Formula  Symmetry  System  Functional  Remark  Result
Ag_1 on Ir(110)  -  -  transition-state theory on RPBE with PBEsol's prefactor  the same calculation in r2SCAN+rVV10 missed its lab check on barriers  adatom hop rate per path along the second-easiest diffusion direction at 25 °C 14 s⁻¹; adatom hop rate per path along the second-easiest diffusion direction at 100 °C 2600 s⁻¹; adatom hop rate per path along the second-easiest diffusion direction at 250 °C 1e+06 s⁻¹; adatom hop rate per path along the second-easiest diffusion direction at 400 °C 2.9e+07 s⁻¹
SiHI2 adsorbed on the Si-terminated Mo3Si(110) surface pre-covered by 14.8 F nm⁻²  -  1.35 nm² cell  optB88-vdW//rev-vdW-DF2  the same calculation in rev-vdW-DF2 missed its lab check on clean surfaces; the surface itself rearranges; the layer rearranges into a higher form than its reference, and a lower one may exist; an adsorbed state may be short-lived; the layer has a lower arrangement that the search missed; may include a further rebuilding of the surface  adsorption energy penalty vs. the clean surface (positive = weaker binding) 1.64 eV
polar Pca2₁ Hf0.5Zr0.5O2 containing Ba on 3.12% of cation sites together with compensating O-site vacancies on 1.56% of O sites  -  (111) film at -1% biaxial strain, one quasi-random Zr16Hf15BaO63 cell, lowest unconstrained path found for polarization reversal in 32 formula units  LDA  not checked against measurements  energy barrier to polarisation reversal, ΔE_b 38.5 meV per formula unit
bare monoclinic ZrO2(-111)  -  surface Zr atom (bonded to 6 O, and to Cl of the adsorbate; 1.4 Å below the adsorbate-free surface's top heavy atom) beside intact adsorbed Cl2, coverage 0.75 per nm²  PBEsol ΔSCF on r2SCAN+rVV10 geometries  its lab check passed, but had no case like this; its calibration, in a metal, may not carry over; at best metastable, as a reacted form is lower; less sure for a transition metal in a compound  E_B(Zr 3d5/2) (adsorbate-free surface E_vac = 0, calibrated to one experimental line) 186.42 eV
H/Si(111) (H-capped everywhere but the reacting site)  -  band of the Si-B stretch of BH3 bonded to Si (one mode per cell) at the reacting site after the step B2H6(g) → BH3* + BH3(g) (at two neighbouring top atoms (bare Si and bare Si)), 1.2 nm² cell  r2SCAN+rVV10  the product may have lower forms  ν̃_harm 531 1/cm; harmonic frequency ω of the deuterated analog (D for H) 509 1/cm
OH-covered monoclinic HfO2(-111) (2.3 terminal OH nm⁻², 2.3 bridging OH nm⁻²)  -  band of the Hf-O stretch of O bonded to Hf and Mo (mixed with the skeletal bend at Mo bonded to four F and three O; symmetric Mo-F stretch of F bonded to Hf and Mo; one mode per cell) at the reacting site after the step O-MoF5* + H2O → O-MoF4(OH)* + HF (earlier: MoF6 binds at O-H and loses F as HF), 1.3 nm² cell  PBEsol  not checked against measurements; other bonds also changed, which the equation doesn't show; the product may have lower forms; less sure, as it couples to atoms that were held  I_IR per cell (E ⊥ surface) 21 km/mol
the gas-phase protolysis IrCl3 + H2O2 → Ir(OOH)Cl2 + HCl  -  -  ωB97X-D3(BJ)  -  R_Ir–Cl (reacting bond in reactant 1) 2.18 Å; Mayer bond index for the Ir-Cl bond that reacts in the first reactant 1.14; Hirshfeld stockholder charge of the first reactant's iridium atom 0.28 e; second reactant's reacting H–O bond length 0.97 Å; MBO(H–O) for the reacting bond in the second reactant 0.98
bare Al(111) surface  -  ordered monolayer of the alcohol C12H26O (R-OH → RO* + ½ H2, R = dodecyl), 3.63 molecules per nm², 1 per cell  r2SCAN+rVV10 on rev-vdW-DF2 geometries  this kind of calculation missed its lab check; such changes were mostly too negative; a thicker slab binds a little more weakly  coating-induced work function change -1.46 eV
a-In-Ga-O (cation ratio In:Ga = 1:5)  -  Ga atom (neighbours O at 1.85, 1.85 and 1.85 Å; nearest metal Ga at 2.78 Å; 1.99 Å from the defect) with the most spin in its sphere at an O vacancy (charge +1; the missing O was bonded to 3 Ga; nearest metals Ga at 1.9 Å, Ga at 2.0 Å, Ga at 2.4 Å, Ga at 2.9 Å and In at 3.7 Å)  HSE06 on r2SCAN geometries  a learned potential made the glass; this form is never the stable one in HSE06  integrated s spin density within the atom's PAW sphere 0.067 electrons; p contribution to the atom's net spin in its projector augmented-wave (PAW) sphere 0.086 electrons; d spin density integrated over the atom's PAW sphere 0.009 electrons
Ti-doped Ir(111)/bilayer graphene coincidence interface  -  substituting on the most compressed Ir site, one solute atom per 0.83 nm², matched at 13:16 surface cells, rotated by 13.9°, graphene strained by -0.5% and -0.5%  r2SCAN+rVV10  not checked against measurements; an idealized interface, with no sites tried inside the graphene  impurity segregation energy with respect to the substitutional position in bulk Ir (negative = attractive) -0.55 eV
protolytic elimination of HCl from Ta(NH2)3Cl2 + NH3 to form Ta(NH2)4Cl in the gas phase  -  -  transition-state theory with Eckart tunneling on PBE0-D3(BJ)//ωB97X-D3(BJ)  the same calculation in ωB97M-V missed its lab check on rates  log10 rate constant (cm3 molecule-1 s-1, 100 °C, high-P limit) -19.5; log10 rate constant (cm3 molecule-1 s-1, 200 °C, high-P limit) -17.7; log10 rate constant (cm3 molecule-1 s-1, 300 °C, high-P limit) -16.8; log10 rate constant (cm3 molecule-1 s-1, 400 °C, high-P limit) -16.3
bare zinc-blende ZnS(110)  -  surface Zn atom (bonded to 3 S, and to O of the adsorbate; 0.3 Å below the adsorbate-free surface's top heavy atom; one of 2 alike) beside intact adsorbed MoO2Cl2, coverage 0.82 per nm²  r2SCAN+rVV10  -  shortest Zn–S bond 2.27 Å; longest Zn–S bond length 2.32 Å; Zn(surface)-O(adsorbate) bond distance 2.18 Å
alpha-aluminium oxide  -  complex formed by substitutional calcium on the aluminum site and substitutional zirconium on the aluminum site, charge +1, spin 1/2, about C1 symmetry  PBEsol on HSE06 geometries  -  total aluminum spin population -0.01 electrons; total calcium spin population 0.02 electrons; total oxygen spin population 0.99 electrons; total zirconium spin population 0.00 electrons
F-43m BAs host with carbon incorporated at 1.56% of the arsenic lattice positions (5.7×10²⁰ cm⁻³)  -  periodic array of neutral dopants, at the undoped r2SCAN lattice, no spin-orbit coupling  r2SCAN  not checked against measurements  depth of the Fermi level below the VBM (pristine host, same hole density, compensating jellium) 0.252 eV
a-Ga-Zn-O (cation ratio Ga:Zn = 2:1)  -  O atom (bonded to 2 Ga and 1 Zn; 3.72 Å from the defect) at an O vacancy holding two H (charge 0; as two H on metals; the missing O was bonded to 2 Ga and 2 Zn; nearest metals Zn at 1.7 Å, Ga at 2.0 Å, Ga at 2.2 Å, Zn at 2.4 Å and Zn at 3.5 Å)  r2SCAN  not checked against measurements; a learned potential made the glass; with the core hole its sign may differ  initial-state ΔBE(O 1s) vs. the O mean in the defect-free film 0.34 eV; initial-state oxygen 1s core-electron binding energy minus that of the same atom without the defect 0.08 eV
Ru_3 on clean Ge(100)-p(2×2) with buckled dimers  -  lowest form found, including any reaction with the surface  rev-vdW-DF2  the same calculation in r2SCAN+rVV10 missed its lab check; an atom lies within the surface; the lowest form lies wholly beneath the top layer; it reacts with the surface, and a lower structure may well be missing  energy gain per atom on clustering of isolated adatoms (positive if clustering is favourable) -0.04 eV; energy per atom relative to the bulk metal 0.36 eV
CoCl2(10-14) surface  -  reaction Co(dmae)* + Cl* + Hdmae(g) → Co(dmae)2* + HCl(g) (dmae = 2-dimethylaminoethoxide) at a top Co atom (originally bonded to 5 Cl), 1.49 nm² cell  r2SCAN+rVV10  not checked against measurements  reaction energy of the ligand's uptake -0.28 eV
anatase TiO2(001) hydroxylated to 4.7 terminal OH groups/nm²  -  surface Ti atom (bonded to 6 O; 1.5 Å below the adsorbate-free surface's top heavy atom) beside intact adsorbed SiCl4, coverage 0.78 per nm²  r2SCAN ΔSCF on r2SCAN+rVV10 geometries  its lab check passed, but had no case like this; the real surface's full reconstruction is left out; less sure, as electrons probably drifted into a level that the hole pulls down; less sure for a transition metal in a compound  E_B(Ti 2p3/2) − E_B(substrate Ti 2p3/2) -0.15 eV; final-state term of ΔE_B(Ti 2p3/2) relative to the substrate peak 0.25 eV
interstitial H near the interface of SiO2 on relaxed Si0.25Ge0.75(001)  -  1.8 Å into the Si0.25Ge0.75 from interface 2, bonded to 1 Ge + 1 Si at charge +1, bonded to 1 Si at charge -1  r2SCAN  one site in one model; a metastable level in HSE06; the same calculation in HSE06 missed its lab check  trap energy E_T − E_V for the +1/0 transition, with respect to the Si0.25Ge0.75 valence band 0.01 eV
tetragonal intermetallic Ru2Al3  I4/mmm  vanadium diffusion by exchange with a vacancy, on Al's site, paired with a vacancy of Al, rich limits set by the pure elements or spontaneous vacancies, ignoring other compounds  PBEsol on r2SCAN geometries  the same calculation in r2SCAN missed its lab check; diffusion in real samples may be far faster  activation energy of diffusion with equilibrium vacancies, Ru-rich 2.92 eV; activation energy of diffusion with equilibrium vacancies, Al-rich 4.04 eV
α-quartz SiO2(0001) with 9.7 geminal silanol groups/nm², dosed with 5.6 HCl/nm²  -  one impact of a neutral 25 eV Ar atom, incident along the normal, on a line that passes 1.41 Å from Cl 2.6 Å above the top and 1.92 Å from H 2.7 Å above the top, slab at 0 K, depths below the host's highest atom, negative above it  r2SCAN molecular dynamics  one trajectory, not a mean  depth of the incident particle at 1.2 fs -6.02 Å; depth of the incident particle at 7.1 fs -5.37 Å; depth of the incident particle at 13 fs -4.72 Å; depth of the incident particle at 19 fs -4.09 Å; depth of the incident particle at 24.1 fs -3.62 Å; depth of the incident particle at 26.7 fs -3.39 Å
orthorhombic dimolybdenum carbide  Pbcn  germanium diffusion by exchange with a vacancy, on Mo's site, paired with a vacancy of Mo, axes a < c < b  r2SCAN  -  Q_B(Ge, TS) from Bader charge analysis 0.26 e; magnetic moment of Ge at the transition state 0 μB; relaxation volume ΔV_rel at the transition state -1.2 Å3; nearest germanium-carbon distance at the transition state 2.14 Å; nearest germanium-molybdenum distance at the transition state 2.45 Å
Mo substituting on the W site at the (211) twin interface in C11b-type WSi2  -  one solute atom per 0.85 nm²  RPBE  not checked against measurements  change in ideal work of separation per segregant atom, Rice-Wang thermodynamic model, segregant at its most favourable site on either fracture surface (negative if embrittling) -0.12 eV
reaction Al(N(CH3)2)3* → Al(N(CH3)2)2* + N(CH3)2* on Al/Ni-terminated NiAl(110) precovered with 3.0 (Cp) per nm²  -  1.64 nm² cell  RPBE//rev-vdW-DF2  the layer rearranges into a higher form than its reference, and a lower one may exist  transition-state energy referenced to the vapour-phase reactant 2.36 eV